First-principles data

gaseous Co(CO)2(NO)(PMe3), name: dicarbonyl(nitrosyl)(trimethylphosphine)cobalt by G0W0@ωB97X-D3(BJ)//ωB97X-D3(BJ) (remark: not checked against measurements; spin-contaminated) -> binding energy of occupied level 31 counted down from the HOMO, degenerate levels counted once 20.2 eV, binding energy of occupied level 32 counted down from the HOMO, degenerate levels counted once 21.7 eV, binding energy of occupied level 33 counted down from the HOMO, degenerate levels counted once 23.0 eV, binding energy of occupied level 34 counted down from the HOMO, degenerate levels counted once 24.9 eV, binding energy of occupied level 35 counted down from the HOMO, degenerate levels counted once 34.4 eV, binding energy of occupied level 36 counted down from the HOMO, degenerate levels counted once 35.3 eV